Calculations on cyclo[C(CH3)(NCH3)N(CH3)Si](ads) on Ir(111) with rev-vdW-DF2 yield a shortest bond from adsorbate N to surface Ir of 2.13 Å, a shortest bond from adsorbate C to surface Ir of 2.17 Å, a shortest bond from adsorbate Si to surface Ir of 2.29 Å, a longest C-N bond length within the adsorbate of 1.50 Å, a C-C bond length within the adsorbate of 1.53 Å and a C-Si bond length within the adsorbate of 2.41 Å.